First-principles data

Calculations on SrPdF6 (space group R-3m, No. 166) with HSE06 yield a volume of 13.4 Å³ per atom.